compound & symmetry & case & experiment & theory & remark & result \\
\hline
LiLa2MoO6 & P2_1/c & neutral V_Mo, supercell of 40 atoms & - & HSE06 hybrid DFT & - & average outward breathing displacement of the defect's nearest neighbours 0.190 Å; largest host-atom relaxation distance 0.613 Å \\
ZrSnSe4 & P2_1/m & - & - & HSE06+D3(BJ) & - & calculated largest spacing between adjacent energy levels near the Fermi level 0.824 eV; calculated occupied-unoccupied gap 0.824 eV \\
ZrFeRhGa & F-43m & neutral Zr_Ga, supercell of 32 atoms & - & DFT (PBEsol) & - & density of states within about 0.4 eV of the Fermi energy 0.449 states/eV per atom \\
Pb7Se4Te3 & Cm & neutral Se-on-Pb antisite (site 2 of 7), 42-atom cell, from the pure elements & - & MACE-MPA-0 (machine-learned potential) & - & formation energy 1.9 eV \\
Y2ZrZn3 & P-3m1 & neutral V_Y, 36-atom supercell, referenced to the pure elements & - & BEEF-vdW & doubtful: it includes the strain energy of another functional's geometry & formation energy 1.8 eV \\
BaRhO6I & P312 & (11-20) surface, 5.2 Å film & - & DFT-LDA & - & ionization energy 5.6 eV \\
Zn2In2O5 & R3m & N_O (site 5 of 5), 1 in every 20 substituted & Zn2In2O5 (phase not stated): band gap 2.8 eV (n-type conducting) & HISS & - & calculated largest spacing between adjacent energy levels near the Fermi level 2.135 eV; calculated occupied-unoccupied gap 2.135 eV; total spin moment ms of the cell 1 Bohr magnetons; highest spin moment of any atom 0.677 Bohr magnetons \\
Mg3RhCu2In3 & - & slab cut parallel to the (10-10) plane, roughly 13 angstroms thick, using the ordered phase's crystallographic axes & - & AM05 & - & density of states within about 0.2 eV of the Fermi energy 0.375 states/eV per atom \\
NaBa2RuO6 & Fm-3m & (110) surface, 8.7 Å film & - & HSE06 hybrid DFT & - & ionization energy 5.8 eV \\
SrScAs & P4/nmm & - & - & PET-OMat-S (machine-learned potential) & - & formation energy from the elements -0.9 eV per atom \\
LaZnHfAs3 & P2_1/m & neutral Zn_As (next to 1 Hf, 2 La and 3 Zn), 24-atom supercell, referenced to the pure elements & - & r2SCAN+rVV10 & - & formation energy 2.5 eV \\
Ru2CoCu4Al & R3m & Pb substituting for Al, 1 in 4 & - & PET-OMat-S (machine-learned potential) & - & ΔE_sub 2.5 eV \\
Y2ZrP3 & I4/mmm & - & - & r2SCAN meta-GGA & - & volume 21 Å³/atom \\
BeCu2Br4(100) surface & I-42m & 8.4 Å thin film & - & r2SCAN+SOC & - & ionization energy 5.8 eV \\
Sc5GeS4 & - & slab cut parallel to the (110) plane, film thickness ~12 Å, {210}-oriented with respect to the parent cubic axes & - & HSEsol+SOC & - & density of states within about 0.2 eV of the Fermi energy 0.381 states/eV per atom \\
Sc4FeRuPd2 & P4/mmm & - & - & WC & doubtful: it includes the strain energy of another functional's geometry & E_mix (ref. Sc2RuPd and Sc2FePd, both P4/mmm) 5.289 meV atom⁻¹ \\
MgYHgTl(110) surface & F-43m & 15.3 Å thin film & - & vdW-DF3-opt1 & doubtful: it includes the strain energy of another functional's geometry & specific surface energy 0.8 J/m^2 \\
HfZrCGe & P-6m2 & neutral Zr-on-Ge antisite (next to 6 Hf), 32-atom cell, from the pure elements & - & HSE06 hybrid DFT & doubtful: it includes the strain energy of another functional's geometry & formation energy 2.7 eV \\
Ti4Pd2SiGe3 & Amm2 & - & - & optB88-vdW & doubtful: it includes the strain energy of another functional's geometry & formation energy from the elements -0.5 eV per atom \\
CrPd4 & - & slab cut parallel to the (001) plane, t ≈ 8 Å, outermost Cr atoms replaced with V & - & DFT (PBEsol) & doubtful & calculated bandgap energy 0.0 eV \\
KIrS2 & R-3m & neutral S_i, supercell of 28 atoms & - & r2SCAN meta-GGA & - & largest host-atom relaxation distance 0.536 Å \\
WMo3Se6Te2 & Cm & P substituting for Se (site 6 of 6), 1 in 12 & - & DFT-LDA & doubtful: it includes the strain energy of another functional's geometry & ΔE_sub 1.1 eV \\
V3W5 & Im-3m & - & - & r2SCAN meta-GGA & - & formation energy from the elements -0.1 eV per atom \\
PrC3O6H3 & R3m & - & - & PBEsol+SOC & - & highest spin moment of any atom 1.849 Bohr magnetons; maximum absolute site-resolved orbital moment m_orb 1.134 Bohr magnetons \\